First-principles data

Q: What does r2SCANh give for Al1 Bi12 O48 Sc11 in C2?
A: The E_form is -2.10 eV/atom.